Computed values

* SrCu2O3 [Cmmm]: Boltzmann equation in r²SCAN+U relative contribution of phonon coherences to the lattice thermal conductivity at 300 K (BTE, r2SCAN+U) 3.53 %, average phonon linewidth-to-frequency ratio at 300 K from the Boltzmann transport equation with r2SCAN+U 2.26 %